* a-In–Ga–Zn–O with cation ratio In:Ga:Zn = 1:3:2, O atom (bonded to 1 In and 2 Ga; 2.97 Å from the defect) at an O vacancy holding one H (charge +1; as H on metal; the missing O was bonded to 2 In and 1 Ga; nearest metals Ga at 1.8 Å, In at 2.1 Å, In at 2.2 Å, Ga at 3.1 Å and Ga at 3.2 Å): DFT-r2SCAN (remark: not checked against measurements; a learned potential made the glass; without the cell's charged background, about 0.2 eV higher per unit of positive charge; with the core hole its sign may differ) initial-state O 1s core-level binding energy shift relative to the O average in the defect-free film 0.39 eV, O 1s binding energy shift in the initial-state approximation, relative to the same atom without the defect 0.26 eV
* reduced-density amorphous InGaZnO4 (ρ = 5.24 g cm⁻³), O atom (bonded to 2 Ga and 1 Zn; 2.66 Å from the defect) at interstitial H (charge +1; as a hydroxyl; nearest metals Zn at 2.5 Å, Zn at 2.5 Å, In at 2.8 Å, In at 2.8 Å and Ga at 2.9 Å): DFT-r2SCAN (remark: not checked against measurements; a learned potential made the glass; includes a lasting rearrangement of the glass; without the cell's charged background, about 0.2 eV higher per unit of positive charge; with the core hole its sign may differ) initial-state O 1s core-level binding energy shift relative to the O average in the defect-free film 0.37 eV, O 1s binding energy shift in the initial-state approximation, relative to the same atom without the defect 0.13 eV
* amorphous indium gallium oxide with an atomic In:Ga ratio of 1:1, O atom (bonded to 2 In and 1 Ga; 3.00 Å from the defect) at interstitial H (charge -1; as H on metal; nearest metals Ga at 1.7 Å, In at 2.0 Å, Ga at 2.7 Å, In at 3.3 Å and In at 3.3 Å): DFT-r2SCAN (remark: not checked against measurements; a learned potential made the glass; usually not the lowest form at this charge; without the cell's charged background, about 0.2 eV higher per unit of positive charge; with the core hole its sign may differ) initial-state O 1s core-level binding energy shift relative to the O average in the defect-free film -0.47 eV, O 1s binding energy shift in the initial-state approximation, relative to the same atom without the defect -0.04 eV
* a-In–Ga–Zn–O with cation ratio In:Ga:Zn = 5:1:3, O atom (bonded to 1 In and 2 Zn; to 2 In and 2 Zn without the defect; 3.23 Å from the defect) at interstitial H (charge -1; as a hydroxyl; nearest metals Zn at 2.7 Å, In at 2.8 Å, In at 2.8 Å, In at 2.8 Å and Zn at 2.9 Å): DFT-r2SCAN (remark: not checked against measurements; a learned potential made the glass; it may ionize in a larger cell; metals trap two of the electrons, and in HSE06 such forms are almost never as stable as charge +1; includes a lasting rearrangement of the glass; without the cell's charged background, about 0.2 eV higher per unit of positive charge; with the core hole its sign may differ) initial-state O 1s core-level binding energy shift relative to the O average in the defect-free film -0.19 eV, O 1s binding energy shift in the initial-state approximation, relative to the same atom without the defect 0.42 eV
* amorphous indium gallium oxide with an atomic In:Ga ratio of 3:1, O atom (bonded to 3 In; to 4 In without the defect; 3.36 Å from the defect) at an O vacancy holding one H (charge +1; as H on metal; the missing O was bonded to 2 In and 1 Ga; nearest metals Ga at 1.8 Å, In at 2.6 Å, In at 2.6 Å, Ga at 2.9 Å and In at 3.6 Å): DFT-r2SCAN (remark: not checked against measurements; a learned potential made the glass; without the cell's charged background, about 0.2 eV higher per unit of positive charge; with the core hole its sign may differ) initial-state O 1s core-level binding energy shift relative to the O average in the defect-free film -0.02 eV, O 1s binding energy shift in the initial-state approximation, relative to the same atom without the defect -0.18 eV
* amorphous In-Ga-Zn oxide (In:Ga:Zn = 3:1:2), O atom (bonded to 2 In and 2 Zn; to 2 In and 1 Zn without the defect; 3.44 Å from the defect) at interstitial H (charge -1; as a hydroxyl; nearest metals In at 2.4 Å, In at 2.5 Å, Ga at 2.6 Å, Zn at 2.7 Å and Zn at 2.8 Å): DFT-r2SCAN (remark: not checked against measurements; a learned potential made the glass; metals trap two of the electrons, and in HSE06 such forms are almost never as stable as charge +1; without the cell's charged background, about 0.2 eV higher per unit of positive charge; with the core hole its sign may differ) initial-state O 1s core-level binding energy shift relative to the O average in the defect-free film -0.23 eV, O 1s binding energy shift in the initial-state approximation, relative to the same atom without the defect -0.07 eV
* a-In–Ga–Zn–O with cation ratio In:Ga:Zn = 2:1:1, O atom (of a hydroxyl; neighbours Ga at 1.98 Å (which has 5 O), In at 2.32 Å (5 O), In at 2.34 Å (5 O); H at 0.986 Å; 0.99 Å from the defect) at interstitial H (charge +1; as a hydroxyl; nearest metals Ga at 2.4 Å, In at 2.7 Å, In at 2.8 Å, Ga at 2.9 Å and Zn at 3.0 Å): DFT-r2SCAN (remark: not checked against measurements; a learned potential made the glass; without the cell's charged background, about 0.2 eV higher per unit of positive charge; with the core hole its sign may differ) initial-state O 1s core-level binding energy shift relative to the O average in the defect-free film 0.80 eV, O 1s binding energy shift in the initial-state approximation, relative to the same atom without the defect 1.33 eV
* a-In–Ga–Zn–O with cation ratio In:Ga:Zn = 4:1:1, O atom (bonded to 3 In; 3.83 Å from the defect) at interstitial H (charge -1; as H on metal; nearest metals Zn at 1.7 Å, In at 2.1 Å, Ga at 2.2 Å, In at 3.2 Å and In at 3.7 Å): DFT-r2SCAN (remark: not checked against measurements; a learned potential made the glass; usually not the lowest form at this charge; includes a lasting rearrangement of the glass; without the cell's charged background, about 0.2 eV higher per unit of positive charge; with the core hole its sign may differ) initial-state O 1s core-level binding energy shift relative to the O average in the defect-free film -0.58 eV, O 1s binding energy shift in the initial-state approximation, relative to the same atom without the defect 0.06 eV
* a-In–Ga–Zn–O with cation ratio In:Ga:Zn = 4:2:3, O atom (bonded to 1 Ga and 3 Zn; 3.77 Å from the defect) at interstitial H (charge -1; as a hydroxyl; nearest metals Ga at 2.4 Å, Zn at 2.6 Å, Zn at 2.8 Å, In at 2.9 Å and Ga at 3.0 Å): DFT-r2SCAN (remark: not checked against measurements; a learned potential made the glass; metals trap two of the electrons, and in HSE06 such forms are almost never as stable as charge +1; without the cell's charged background, about 0.2 eV higher per unit of positive charge; with the core hole its sign may differ) initial-state O 1s core-level binding energy shift relative to the O average in the defect-free film 0.28 eV, O 1s binding energy shift in the initial-state approximation, relative to the same atom without the defect 0.16 eV
* amorphous In2O3, O atom (bonded to 4 In; 2.95 Å from the defect) at interstitial H (charge -1; as a hydroxyl; nearest metals In at 2.7 Å, In at 2.7 Å, In at 2.8 Å, In at 3.0 Å and In at 3.1 Å): DFT-r2SCAN (remark: not checked against measurements; a learned potential made the glass; it may ionize in a larger cell; metals trap two of the electrons, and in HSE06 such forms are almost never as stable as charge +1; without the cell's charged background, about 0.2 eV higher per unit of positive charge; with the core hole its sign may differ) initial-state O 1s core-level binding energy shift relative to the O average in the defect-free film 0.04 eV, O 1s binding energy shift in the initial-state approximation, relative to the same atom without the defect 0.00 eV
* amorphous In-Zn oxide (In:Zn = 1:5), O atom (neighbours Zn at 1.95 Å (which has 4 O), Zn at 1.96 Å (4 O), Zn at 2.00 Å (2 O), Zn at 2.24 Å (5 O); 3.77 Å from the defect) at an O vacancy holding one H (charge -1; as H on metal; the missing O was bonded to 4 Zn; nearest metals Zn at 1.8 Å, Zn at 1.9 Å, Zn at 2.2 Å, Zn at 2.8 Å and Zn at 3.4 Å): DFT-r2SCAN (remark: not checked against measurements; a learned potential made the glass; it may ionize in a larger cell; metals trap two of the electrons, and in HSE06 such forms are almost never as stable as charge +1; without the cell's charged background, about 0.2 eV higher per unit of positive charge; with the core hole its sign may differ) initial-state O 1s core-level binding energy shift relative to the O average in the defect-free film -0.41 eV, O 1s binding energy shift in the initial-state approximation, relative to the same atom without the defect -0.62 eV
* a-In–Ga–Zn–O with cation ratio In:Ga:Zn = 10:1:1, O atom (bonded to 2 In and 1 Ga; 3.13 Å from the defect) at an O vacancy holding one H (charge +1; as H on metal; the missing O was bonded to 3 In; nearest metals In at 1.8 Å, In at 2.2 Å, In at 2.3 Å, In at 3.2 Å and In at 3.6 Å): DFT-r2SCAN (remark: not checked against measurements; a learned potential made the glass; without the cell's charged background, about 0.2 eV higher per unit of positive charge; with the core hole its sign may differ) initial-state O 1s core-level binding energy shift relative to the O average in the defect-free film 0.87 eV, O 1s binding energy shift in the initial-state approximation, relative to the same atom without the defect 0.02 eV
* amorphous In-Zn oxide (In:Zn = 1:1), O atom (bonded to 2 In and 2 Zn; 2.99 Å from the defect) at interstitial H (charge -1; as H on metal; nearest metals Zn at 1.7 Å, Zn at 1.8 Å, In at 2.2 Å, Zn at 3.3 Å and Zn at 3.3 Å): DFT-r2SCAN (remark: not checked against measurements; a learned potential made the glass; usually not the lowest form at this charge; includes a lasting rearrangement of the glass; without the cell's charged background, about 0.2 eV higher per unit of positive charge; with the core hole its sign may differ) initial-state O 1s core-level binding energy shift relative to the O average in the defect-free film -0.06 eV, O 1s binding energy shift in the initial-state approximation, relative to the same atom without the defect -0.44 eV